r2SCAN+rVV10 gives Mo(CO)6 on clean Ti(0001) (intact molecule, surface coverage 0.84 nm^-2) (remark: may include a change of the slab's magnetic state; the slab's magnetism is unchecked; the slab's magnetism is probably much exaggerated; at best metastable, as a reacted form is lower in r2SCAN+rVV10) a shortest Mo-Ti bond length between adsorbate and surface of 2.69 Å, a shortest O-Ti bond length between adsorbate and surface of 2.00 Å, a shortest C-Ti bond length between adsorbate and surface of 2.04 Å, a largest adsorption-induced change in C-O bond length of 0.297 Å and a largest adsorption-induced change in Mo-C bond length of 0.261 Å.